Computed values

Compound  Case  Functional  Remark  Result
an In vacancy near the interface of Al2O3 on cation-terminated In0.5Ga0.5As(001)  6.4 Å into the In0.5Ga0.5As from interface 2, the lower cation-terminated (001) face of In0.5Ga0.5As against Al2O3, at a site bonded to 4 As  HISS  one site in one model; one charge is only metastable; the defect moves or rebonds away from this site; the same calculation in HSE06 missed its lab check  (+2/+1) charge transition level above the VBM of In0.5Ga0.5As -0.04 eV; (+1/0) charge transition level above the VBM of In0.5Ga0.5As 0.94 eV
near-interface V_As in a pseudomorphic In0.5Ga0.5As/InP(001) heterostructure  at a depth of 3.7 Å in the In0.5Ga0.5As from interface 1, with 2 Ga + 2 In as nearest neighbors  r2SCAN  one site in one model; one charge is only metastable; not converged with the cell's size; the same calculation in HSE06 missed its lab check  (+1/-1) charge transition level above the VBM of In0.5Ga0.5As 0.48 eV; (0/-1) charge transition level above the VBM of In0.5Ga0.5As 0.44 eV; (-1/-2) charge transition level above the VBM of In0.5Ga0.5As 0.88 eV